MgHg₂S₃ (space group Imm2, no. 44), Cl interstitial
functional: the study of a defect (r2SCAN+rVV10, against HSE06's band edges)
formation energy of the defect with the Fermi level at mid-gap, under growth conditions that favour it: 1.25 eV
formation energy of the interstitial with the Fermi level at midgap, referenced to the pure element: -0.40 eV

(011)-oriented Ba₂Ge₂Se₅ surface (space group Pnma, no. 62)
functional: r2SCAN+rVV10
surface energy σ: 0.35 J/m²

zinc-blende GeSi
functional: a search for surface states (r2SCAN)
remark: may differ on a face or cut of like energy
computed extension of empty surface states into the gap from the conduction band edge: 0.64 eV
computed extent of occupied surface states into the band gap: 0.00 eV
computed part of the energy gap Eg taken up by surface states: 0.64 eV

Mn₂Al₁₃ (space group P1̄, no. 2)
functional: r2SCAN meta-GGA
volume: 15.6 Å^3/atom

LiTiVO₄ (space group Imma, no. 74)
functional: r2SCAN+U+rVV10
shear elastic modulus: 72 GPa
Young's modulus E: 183 GPa

Hg4CdSe5 (space group I-4m2), face: (1 1 0)
functional: r2SCAN+rVV10
contribution of {110} to the surface area of the equilibrium crystal shape (ECS): 0.0 %

Gd₃YV₄O₁₆ (space group C222, no. 21)
functional: r2SCAN+U
remark: the magnetic order is undecided
maximum local moment m_max: 6.88 μ_B
magnetization: 0.25 T
energy by which FM order is favored over the best competing order: -1 meV per magnetic atom

(102)-oriented Sc₂Au surface (space group Pnma, no. 62)
functional: r2SCAN meta-GGA
work function: 2.97 eV

Ag3InF6 (space group P21/c)
functional: an optimally tuned hybrid with spin-orbit coupling
computed electronic band gap: 5.14 eV

W7Mo (space group R-3m)
functional: r2SCAN meta-GGA
r²SCAN adsorption energy of H₂O: -0.67 eV
r²SCAN adsorption energy of NH₃: -1.09 eV
E_ads(H₂O) − E_ads(NH₃) (r2SCAN): 0.422 eV

Na2ZnTe2 (space group Ibam)
functional: HSE06 hybrid DFT
computed electronic band gap: 2.47 eV

Cd₃Zn₂Se₄S (space group Imm2, no. 44)
functional: r2SCAN+rVV10
ΔEf: -0.77 eV per atom

Ca₂P₂Se₆ (space group P2₁/c, no. 14)
functional: r2SCAN+U ΔSCF, scaled to measurement
estimated E_abs (Ce³⁺, lowest 4f→5d): 2.84 eV

BaZnBiAs (space group I4/mmm, no. 139), O interstitial
functional: r2SCAN+rVV10
binding energy of a single interstitial O atom: 1.99 eV
ΔV on adding one O atom: 10.8 Å³
M_tot(host cell + one O atom) − M_tot(host cell): 0.00 μ_B

Sc₂TiCo₅B₂ (space group P4/mbm, no. 127)
functional: DFT (PBEsol)
bulk modulus: 205 GPa

GdIr₂Ga₂ (space group P4/nmm, no. 129)
functional: r2SCAN meta-GGA
ΔEf: -0.79 eV per atom

MgCd₂Se₂S (space group Cmc2₁, no. 36)
functional: r2SCAN+rVV10
theoretical density: 4.61 g/cm³
decomposition energy (negative if stable): 42 meV atom⁻¹
crystal binding energy relative to isolated atoms: 3.17 eV per atom

K3NaFe2O8 (space group P-3m1)
functional: r2SCAN+U
ΔEf: -1.39 eV per atom

GdTaO4 (space group P2/c), (010) surface
functional: r2SCAN+rVV10
CBM depth below vacuum (semi-local functional): 3.30 eV
ionization potential (semilocal DFT): 7.79 eV

Cu₁₆Mo₇O₂₈(SeO₄) (space group I222, no. 23)
functional: r2SCANh
net magnetization: 0.00 μ_B/atom

Ruddlesden-Popper Sr₃Fe₂O₇, neutral O vacancy
functional: r2SCAN+U
ΔM_tot per vacancy: 2 μ_B

(111)-oriented Co₄Be₃Ge surface (space group P4/mmm, no. 123), treated as non-magnetic
functional: r2SCAN+rVV10
work function: 4.72 eV

FeB-type TiSi, dilute Ta solute
functional: r2SCAN meta-GGA
dissolution energy of tantalum: -1.07 eV
enthalpy of solution of Ta at saturation: 0.04 eV
lattice volume change per dissolved tantalum atom: 0.4 Å³

perovskite CaTiO₃ (space group Pnma, no. 62)
functional: r2SCAN meta-GGA
single-particle level of the hole polaron measured from the VBM: 1.44 eV
self-trapping energy for holes: 0.49 eV
depth of the self-trapped hole level on O: 1.44 eV

WGeAs (space group C2/m, no. 12)
functional: r2SCAN meta-GGA
volume: 16.9 Å^3/atom

TlFeSe2 (space group C2/m), (100) surface
functional: r2SCAN meta-GGA
surface energy σ: 0.20 J/m²

InSiS₃ (space group P1, no. 1)
functional: HSE06 hybrid DFT
computed minimum vertical gap between the valence and conduction bands: 3.58 eV

alpha-Li₂O
functional: HSE06 hybrid DFT
computed minimum vertical gap between the valence and conduction bands: 7.19 eV
theoretical density: 2.08 g/cm³
decomposition energy (negative if stable): -710 meV atom⁻¹
observed: density = 2.013 g/cm³ (given as specific gravity)

Nd₂Ga₂Sb (space group R3̄m, no. 166)
functional: r2SCAN meta-GGA
remark: 4f moments left out
net magnetization: 0.00 μ_B/atom

ZnBe2Se3 (space group Cc), Ga on Zn's site
functional: the study of a defect in HSE06 (with r2SCAN's lattice and size correction)
donor level below the CBM (HSE06): 0.74 eV
acceptor transition level of the defect above the valence band maximum (HSE06): 2.78 eV
HSE06 ionization energy of the deepest defect level, measured from the nearer band edge: 0.74 eV

Th₂MgGa₂ (space group P4/mbm, no. 127)
functional: r2SCAN meta-GGA
formation energy E_f of the most favorable swap defect between two different elements: 1.69 eV

tetragonal LaVO₄ (space group I4₁/amd, no. 141)
functional: HSE06 hybrid DFT
computed minimum vertical gap between the valence and conduction bands: 4.70 eV
theoretical density: 4.64 g/cm³